Calculated properties

monoclinic La4S2TeSeH4 [No. 12] by r2SCAN+D3(BJ) (remark: doubtful: it includes the strain energy of another functional's geometry) -> alloy formation enthalpy from the P-3m1 parent compounds La2SSeH2 and La2STeH2 11.36 meV/atom